Crystal, Symmetry, Functional, Result
EuZn2Sb2, P-3m1, r2SCAN+rVV10, crystal elongation from the Wulff construction 1; particle flatness (Wulff model) 1.12; percentage of total facet area from the dominant form in the equilibrium morphology 80 %; Wulff-averaged surface energy 0.50 J/m²; 5 nm particle formation energy -0.474 eV atom⁻¹; sphericity of the Wulff shape 0.84
GdCuOSe, P4/nmm, r2SCAN meta-GGA, crystal elongation from the Wulff construction 1; particle flatness (Wulff model) 1.34; Wulff-averaged surface energy 0.67 J/m²; 5 nm particle formation energy -2.048 eV atom⁻¹; sphericity of the Wulff shape 0.84
Ni12Sn3Te2, I4mm, r2SCAN meta-GGA, crystal elongation from the Wulff construction 1; 5 nm particle formation energy -0.025 eV atom⁻¹
beta-trilead bis(orthophosphate), -, r2SCAN+rVV10, crystal elongation from the Wulff construction 1; particle flatness (Wulff model) 1.37; Wulff-averaged surface energy 0.52 J/m²; 5 nm particle formation energy -2.044 eV atom⁻¹